Computed values

- monoclinic Mg<sub>8</sub>SnSi<sub>3</sub>O<sub>16</sub> [No. 6]: r2SCAN direction-averaged hole mass m<sub>h</sub> (harmonic mean) 2.194 m_0, median optical transition energy 12.38 eV
- MgCdZnSe3 [P63mc]: MACE-MPA-0 (machine-learned potential) formation energy from the elements -0.86 eV atom⁻¹